Simulation summary

crystal  space group  case  method  remark  result
trigonal SnGaBaH  P3m1, #156  K(Ba) defect  HSE06  -  (−1/0) defect level above the top of the valence band 0.00 eV; (−1/0) defect level below the bottom of the conduction band 0.82 eV
cubic Ti4P3 (110) surface  I-43d, #220  top layer a half-occupied layer of Ti, then TiP  r²SCAN  -  work function φ 3.08 eV
orthorhombic Al2Ga2As2O9  Pbam, #55  Si(Ga) defect, optimal growth conditions for forming the defect  r2SCAN with HSE06 band edges  -  formation energy with the Fermi level at midgap 0.61 eV
tetragonal AlKTe2 (101) surface  I4/mcm, #140  top layer Te, then KAl, from the bulk band edges  HSE06  -  electron affinity (EA) 2.87 eV
rhombohedral GaLaO3  R-3c, #167  Cl(O) defect  r2SCAN with HSE06 band edges  -  (0/+1) defect level above the top of the valence band 5.46 eV; (0/+1) defect level below the bottom of the conduction band 0.01 eV
AlN  -  Be(Al)–S(N)  HSE06  shallow levels aren't counted  highest stable charge state 1 e; lowest stable charge state 0 e
Ru0.5Ti0.5O2  P42/mnm, #136  random mixed crystal  r²SCAN  -  average magnitude of the local Ru spin moment (atomic spheres) 0.96 Bohr magnetons
monoclinic BaN6 (001) surface  P21/m, #11  top layer N, then N, N and Ba  r²SCAN  -  vertical relaxation of surface nitrogen (negative towards the centre of the slab) -0.07 Å